NaMg4(AsO4)3 (I-42d) by r²SCAN shifted to the HSE06 gap -> long-wavelength limit of the optical refractive index n_∞ 1.70, high-frequency dielectric constant 2.89, n(589 nm) 1.72, long-wavelength birefringence 0.036, birefringence value (Δn) at λ = 589 nm 0.038, Abbe's number 58
Ca2Ag4InSn3 (P-4m2), 119Sn Mössbauer spectrum by r2SCAN -> site-averaged isomer shift δ_IS (CaSnO3 or SnO2 reference) 1.93 mm/s
ordered Ba0.5Sr0.5Pt4B (#191) by r2SCAN -> mean atomic volume 17.0 Å3/atom
Ag3Zn2Al3 intermetallic (#2) by r2SCAN -> mean atomic volume 15.9 Å3/atom
lithium manganese titanium oxide (Li2MnTiO4) (#119) by r²SCAN+U -> electron effective mass for density of states calculations 2.9 m₀, CB effective density of states at room temperature 1.3e+20 cm^-3, separation between the lowest conduction band and the next one of the same spin 0.86 eV, m_h* 6.7 m₀, hole DOS effective mass 5.6 m₀, N_V (300 K) 3.4e+20 cm^-3
Ca2Co(BO3)2 (C2/m) by r²SCAN+U shifted to the HSE06 gap -> direct absorption onset at α = 1 μm⁻¹ 5.11 eV, calculated absorption onset relative to the band gap 0.33 eV, direct absorption onset at α = 10 μm⁻¹ 6.36 eV, α_dir(589 nm) 0.00 per μm, photovoltaic efficiency limit of a 0.5 μm film from direct optical transitions 0.0 %
manganese tin vanadium selenide (MnSnVSe3) (#63) by r2SCAN -> density of states at the Fermi level with spin-orbit coupling 0.37 per eV per atom
Y3AuZn2 intermetallic (#123) by r2SCAN -> Zn-site V_zz 0.76 ×10²¹ V/m², asymmetry parameter of the electric field gradient at Zn 0.00, absolute value of the nuclear quadrupole coupling constant of zinc 2.23 MHz, highest-frequency Zn NQR line 0.670 MHz
Zn2Ga5Al (Immm) by r2SCAN -> formation enthalpy 0.12 eV per atom
CaY2Ag3In3 intermetallic (#38) by r2SCAN -> mean Ca Bader volume 14.2 Å^3, mean Y Bader volume 17.1 Å^3, mean Ag Bader volume 26.7 Å^3, mean In Bader volume 27.3 Å^3
BaScPd2 intermetallic (#123) by r2SCAN -> closest Sc–Pd contact distance 2.83 Å, closest Ba–Pd contact distance 3.39 Å
lanthanum manganese copper germanide (La2Mn3CuGe4) (#115) by r2SCAN -> C11 166 GPa, C12 37.7 GPa, C13 55.0 GPa, C33 129 GPa, C44 61.7 GPa, C66 53.3 GPa
Ni3Pt5 intermetallic (#65) by r2SCAN -> magnetization M 0.58 μB per atom
In9GaSn2 (Pmmm) by r2SCAN -> mean atomic volume 25.9 Å3/atom
potassium lithium lutetium arsenide (K2LiLuAs2) (#72) by r²SCAN+rVV10 shifted to the HSE06 gap -> refractive index at 589 nm for light polarized along a 2.69, RI at 589 nm (along b) 2.60, refractive index n_c at 589 nm 2.89
cesium silver oxide (Cs3Ag2O4) (#63) by r2SCAN -> electron effective mass for density of states calculations 14 m₀, CB effective density of states at room temperature 1.4e+21 cm^-3, separation between the lowest conduction band and the next one of the same spin 0.10 eV, m_h* 13 m₀, hole DOS effective mass 9.9 m₀, N_V (300 K) 7.8e+20 cm^-3